Computed values

LDA (VWN) run on rock-salt strontium telluride, (001) biaxial strain, ε = -0.8% (remark: doubtful) finished: mean electron mass = 0.33 m_e
PBE+D3(BJ) run on WSeTe (space group R3m) finished: energy of formation = -0.3 eV/atom
DFT-LDA run on NbWSi4 (space group P4/mmm), same cell size and shape as VWSi4 finished: density of states within about 0.2 eV of the Fermi level = 0.217 states/eV per atom
PBEsol on HSE06 bands + spin-orbit coupling run on InGaN2 (space group R-3m), +2% axial strain in the [0001] direction finished: electron mobility at 300 K (mean over directions) = 569.6 cm²/(V s), electron mobility at 300 K (along the stress) = 590.2 cm²/(V s), electron mobility at 300 K (across the stress, on average) = 559.3 cm²/(V s), hole mobility at 300 K (mean over directions) = 58.29 cm²/(V s), hole mobility at 300 K (along the stress) = 38.67 cm²/(V s), hole mobility at 300 K (across the stress, on average) = 68.10 cm²/(V s)